formula, system, method, remark, result
hydroxylated (001) face of anatase-phase TiO₂ bearing 4.7 terminal OH groups per square nanometer, "surface Ti atom (bonded to 6 O; 1.5 Å below the adsorbate-free surface's top heavy atom) beside intact adsorbed MoO2Cl2, adsorbate coverage of 0.78 per nm²", HSE06 ΔSCF on r2SCAN+rVV10 geometries, "its lab check passed, but had no case like this; the real surface's full reconstruction is left out; its calibration, in a metal, may not carry over; less sure for a transition metal in a compound", "core-level Ti 2p3/2 binding energy (from the vacuum level of the adsorbate-free surface, calibrated to one measured line) 463.64 eV"
(111) face of TiN with NH filling all positions of the missing next nitrogen layer, "surface Ti atom (bonded to 5 N, and to N of the adsorbate; 1.1 Å below the adsorbate-free surface's top heavy atom; one of 2 alike) beside adsorbed atomic N, adsorbate coverage of 1.08 per nm²", r2SCAN ΔSCF on r2SCAN+rVV10 geometries, "its lab check passed, but had no case like this; an idealized termination; its calibration, in a metal, may not carry over; a bond of the surface opens", "core-level Ti 2p3/2 binding energy (from the Fermi level, calibrated to one measured line) 454.77 eV"